{"compound": "BaMnGa2Ge", "space_group": "P4/mmm", "method": "r2SCAN", "magnetic moment [μB per atom]": 0.00}
{"compound": "ZrTi2Ru", "space_group": "Immm", "method": "r2SCAN", "mean Bader charge (Zr) [e]": 0.92, "mean Bader charge (Ti) [e]": 0.66, "mean Bader charge (Ru) [e]": -2.24}
{"compound": "CaLa2Fe3O9", "space_group": "Pnma", "method": "r²SCAN+U", "mean Bader charge (Ca) [e]": 1.62, "mean Bader charge (La) [e]": 2.16, "mean Bader charge (Fe) [e]": 1.91, "mean Bader charge (O) [e]": -1.30}
{"compound": "SrMnSi", "space_group": "P4/nmm", "method": "r2SCAN", "magnetic moment [μB per atom]": 0.00}
{"compound": "lithiophorite (LiMn3Al2O6(OH)6)", "method": "r²SCAN+U+rVV10", "mean Bader basin volume (Li) [Å³]": 2.8, "mean Bader basin volume (Mn) [Å³]": 7.2, "mean Bader basin volume (Al) [Å³]": 3.1, "mean Bader basin volume (O) [Å³]": 13.8, "mean Bader basin volume (H) [Å³]": 1.8}
{"compound": "Ba4SiBr4", "space_group": "C2/m", "method": "r²SCAN+rVV10", "distance to the next valence band [eV]": 0.16}
{"compound": "HoAl", "space_group": "Pbcm", "method": "r2SCAN", "formation energy [eV per atom]": -0.48}
{"compound": "PbCu3TeO7", "space_group": "Pnma", "method": "r²SCAN+U", "computed band gap [eV]": 1.31}
{"compound": "CsAgCoCl4", "space_group": "P21/m", "method": "r²SCAN+U+rVV10", "field gradient Vzz (Cs) [×10²¹ V/m²]": -1.60, "field gradient's asymmetry (Cs)": 0.44, "quadrupole coupling size (Cs) [MHz]": 0.133, "highest NQR line (Cs) [MHz]": 0.028, "field gradient Vzz (Ag) [×10²¹ V/m²]": -2.61, "field gradient's asymmetry (Ag)": 0.67}
{"compound": "Tl2MnTi2Se6", "space_group": "C2/m", "method": "r²SCAN+rVV10", "volume [Å³ per atom]": 25.1}
{"compound": "SrSn3Sb4", "space_group": "Pnma", "method": "r²SCAN+rVV10", "states at the Fermi level [per eV per atom]": 0.022}
{"compound": "Lu2W3O12", "space_group": "C2/c", "method": "r2SCAN", "electron density of states mass [m_e]": 3.8, "effective density of conduction states at 300 K [per cm³]": 1.9e+20, "distance to the next conduction band [eV]": 0.00, "hole mass [m_e]": 5.2, "hole density of states mass [m_e]": 6.9, "effective density of valence states at 300 K [per cm³]": 4.6e+20}
{"compound": "AgCu2TeO6", "space_group": "C2/c", "method": "r2SCAN", "distance to the next valence band of its spin [eV]": 0.00}
{"compound": "Sc4SnGeN2", "space_group": "P-6m2", "method": "r2SCAN", "bulk modulus [GPa]": 124}
{"compound": "Cu6Au2Ga", "space_group": "C2/m", "method": "r2SCAN", "reflectance (450 nm) [%]": 60, "reflectance (550 nm) [%]": 68, "reflectance (633 nm) [%]": 73, "reflectance (650 nm) [%]": 75}
{"compound": "Y3Ir2AuZn3", "space_group": "P-62m", "method": "r2SCAN", "states at the Fermi level [per eV per atom]": 0.50}